Calculated properties

Compound, Symmetry, Case, Functional, Calculated E_gap [eV], measured
hafnium(IV) silicate, F-43m, "under uniaxial strain of +2.4% in the [110] direction, other dimensions fixed", r2SCAN meta-GGA, 5.30, unstrained HfSiO4 (amorphous): band gap = 6.0 eV